Calculated properties

| crystal | space group | theory | result |
|---|---|---|---|
| Cd$_{2}$CaP$_{2}$ | P-3m1 | the study of doping limits (r²SCAN, against HSE06's band edges) | n-type doping limit below the conduction-band bottom 0.32 eV; p-type doping limit above the valence-band top -0.52 eV |
| ordered Mg$_{0.5}$Cd$_{0.5}$GeP$_{2}$ | I-4 | the study of doping limits (r²SCAN+rVV10, against HSE06's band edges) | n-type doping limit below the conduction-band bottom 0.41 eV; p-type doping limit above the valence-band top 0.30 eV; higher doping limit 0.41 eV |
| Ga$_{4}$GeSb$_{2}$Te | I-42m | the study of doping limits (r²SCAN+rVV10, against HSE06's band edges) | n-type doping limit below the conduction-band bottom 0.57 eV; p-type doping limit above the valence-band top -0.05 eV; lower doping limit -0.05 eV |
| TiLaSbO$_{6}$ | P312 | the study of doping limits (r²SCAN, against HSE06's band edges) | n-type doping limit below the conduction-band bottom 1.19 eV; p-type doping limit above the valence-band top 3.09 eV |
| Ca$_{2}$Ge$_{3}$O$_{8}$ | C2/m | the study of doping limits (r²SCAN+rVV10, against HSE06's band edges) | n-type doping limit below the conduction-band bottom 0.32 eV; p-type doping limit above the valence-band top 0.95 eV |
| Tl3Al13S21 | Cm | the study of doping limits (r²SCAN, against HSE06's band edges) | n-type doping limit below the conduction-band bottom 1.20 eV; p-type doping limit above the valence-band top 0.43 eV |
| InYBa$_{2}$Te$_{5}$ | Cmc2$_{1}$ | the study of doping limits (r²SCAN, against HSE06's band edges) | n-type doping limit below the conduction-band bottom -0.22 eV; p-type doping limit above the valence-band top -0.09 eV |
| Al$_{2}$Zn$_{3}$Te$_{6}$ | R3 | the study of doping limits (r²SCAN+rVV10, against HSE06's band edges) | n-type doping limit below the conduction-band bottom 1.17 eV; p-type doping limit above the valence-band top 0.41 eV |
| CuK$_{5}$Sb$_{2}$ | R-3m | the study of doping limits (r²SCAN, against HSE06's band edges) | n-type doping limit below the conduction-band bottom 0.78 eV |
| TaBaRbS$_{4}$ | Pnma | the study of doping limits (r²SCAN, against HSE06's band edges) | n-type doping limit below the conduction-band bottom 0.90 eV; p-type doping limit above the valence-band top 0.59 eV |
| Mg3ZnO4 | Pm-3m | the study of doping limits (r²SCAN, against HSE06's band edges) | n-type doping limit below the conduction-band bottom 0.81 eV; p-type doping limit above the valence-band top -0.25 eV |
| ZrGeO4 | P-421m | the study of doping limits (r²SCAN, against HSE06's band edges) | n-type doping limit below the conduction-band bottom 1.40 eV |
| ZnCu$_{2}$SiTe$_{2}$Se$_{2}$ | Fmm2 | the study of doping limits (r²SCAN+rVV10, against HSE06's band edges) | n-type doping limit below the conduction-band bottom 0.76 eV; p-type doping limit above the valence-band top -0.32 eV; lower doping limit -0.32 eV |
| beta-TiBa$_{2}$O$_{4}$ | - | the study of doping limits (r²SCAN, against HSE06's band edges) | n-type doping limit below the conduction-band bottom 0.32 eV; p-type doping limit above the valence-band top 1.13 eV |
| SmNaTe$_{2}$ | R-3m | the study of doping limits (r²SCAN+rVV10, against HSE06's band edges) | n-type doping limit below the conduction-band bottom -0.498 eV; p-type doping limit above the valence-band top 0.09 eV |
| In$_{4}$CdP$_{4}$S | R3m | the study of doping limits (r²SCAN, against HSE06's band edges) | n-type doping limit below the conduction-band bottom -0.20 eV; p-type doping limit above the valence-band top 0.38 eV |
| CdHg$_{2}$Te$_{2}$S | Cmc2$_{1}$ | the study of doping limits (r²SCAN+rVV10, against HSE06's band edges) | n-type doping limit below the conduction-band bottom -0.50 eV; p-type doping limit above the valence-band top -0.08 eV; higher doping limit -0.08 eV |
| SnBeAsP | Cc | the study of doping limits (r²SCAN, against HSE06's band edges) | n-type doping limit below the conduction-band bottom 0.08 eV; p-type doping limit above the valence-band top -0.18 eV |
| Al2BiP | I-42d, #122 | the study of doping limits (r²SCAN, against HSE06's band edges) | n-type doping limit below the conduction-band bottom -0.34 eV; p-type doping limit above the valence-band top -0.32 eV |
| In$_{5}$KS$_{7}$ | P2$_{1}$/m | the study of doping limits (r²SCAN, against HSE06's band edges) | n-type doping limit below the conduction-band bottom 0.12 eV; p-type doping limit above the valence-band top 0.71 eV |
| RhSc$_{3}$O$_{6}$ | R-3 | the study of doping limits (r²SCAN, against HSE06's band edges) | n-type doping limit below the conduction-band bottom 1.317 eV; p-type doping limit above the valence-band top -0.33 eV |
| AlCa$_{3}$N$_{3}$ | P2$_{1}$/c | the study of doping limits (r²SCAN+rVV10, against HSE06's band edges) | n-type doping limit below the conduction-band bottom 0.963 eV; p-type doping limit above the valence-band top 0.49 eV |
| RaF2 | Fm-3m | the study of doping limits (r²SCAN, against HSE06's band edges) | n-type doping limit below the conduction-band bottom -0.02 eV; p-type doping limit above the valence-band top 0.33 eV |
| stannite-type CdCu$_{2}$SiTe$_{4}$ | - | the study of doping limits (r²SCAN, against HSE06's band edges) | n-type doping limit below the conduction-band bottom 0.703 eV; p-type doping limit above the valence-band top -0.05 eV |
| Hf$_{2}$Y$_{2}$O$_{7}$ pyrochlore | - | the study of doping limits (r²SCAN, against HSE06's band edges) | n-type doping limit below the conduction-band bottom 0.64 eV |
| CaAl2Si2-type Cd$_{2}$BaAs$_{2}$ | P-3m1 | the study of doping limits (r²SCAN, against HSE06's band edges) | n-type doping limit below the conduction-band bottom -0.37 eV; p-type doping limit above the valence-band top -0.60 eV; lower doping limit -0.60 eV |
| CuMgAs | Pnma | the study of doping limits (r²SCAN, against HSE06's band edges) | n-type doping limit below the conduction-band bottom 0.522 eV; p-type doping limit above the valence-band top -0.98 eV |
| PtNd$_{2}$O$_{4}$ | Cmce | the study of doping limits (r²SCAN, against HSE06's band edges) | n-type doping limit below the conduction-band bottom 0.71 eV; p-type doping limit above the valence-band top 0.17 eV |
| ordered CdTe$_{0.5}$Se$_{0.5}$ | P-4m2 | the study of doping limits (r²SCAN+rVV10, against HSE06's band edges) | n-type doping limit below the conduction-band bottom -0.65 eV; p-type doping limit above the valence-band top -0.18 eV |
| AlMg$_{2}$CuSe$_{4}$ | I-42m | the study of doping limits (r²SCAN, against HSE06's band edges) | n-type doping limit below the conduction-band bottom 1.01 eV; p-type doping limit above the valence-band top 0.67 eV; higher doping limit 1.01 eV |
| antiperovskite Ca$_{3}$SbN | - | the study of doping limits (r²SCAN, against HSE06's band edges) | n-type doping limit below the conduction-band bottom -1.00 eV; p-type doping limit above the valence-band top -0.33 eV |
| PbTeO$_{3}$ | P4$_{1}$ | the study of doping limits (r²SCAN, against HSE06's band edges) | n-type doping limit below the conduction-band bottom 0.90 eV; p-type doping limit above the valence-band top 1.41 eV |